- Mo(C6H6)(CO)3 adsorbed on Mo(110) precovered with 11.4 H per nm², 1.75 nm² cell: rev-vdW-DF2 minimum Mo(ads)-Mo(surf) bond distance 2.83 angstrom, smallest bond length between C of the adsorbate and Mo of the surface 2.18 angstrom, smallest bond length between O of the adsorbate and Mo of the surface 2.13 angstrom, longest intra-adsorbate Mo-C bond length 2.38 angstrom, d_max(C-C) within the adsorbate 1.43 angstrom, longest intra-adsorbate C-O bond length 1.36 angstrom